DFT-r2SCAN run on Sc2PdIn (P4/mmm), neutral Sc vacancy finished: vacancy-induced Δμ_tot = 0.00 Bohr magnetons
DFT-r2SCAN run on orthorhombic N1 Sb1 Zr3 (#63), neutral nitrogen vacancy finished: vacancy-induced Δμ_tot = 0.00 Bohr magnetons